Computed values

| crystal | symmetry | method | result |
|---|---|---|---|
| HfS$_{2}$Se$_{3}$TeZr$_{2}$ | Cm | r2SCAN+D3(BJ) | mean interatomic distance between selenium and its 3 nearest neighbouring atoms 2.687 angstrom; mean interatomic distance between tellurium and its 3 nearest neighbouring atoms 2.889 angstrom |
| Ir$_{3}$V | P6$_{3}$/mmc | BLYP | electronic DOS in a window of about ±0.2 eV centered on the Fermi energy 0.425 states/eV per atom |